Calculated properties

Crystal, Symmetry, System, Theory, Remark, Surface energy [J/m²]
(010) HgN2 surface, "C2/m, #12", d_slab = 8.7 Å, HSE06, doubtful: it includes the strain energy of another functional's geometry, -0.02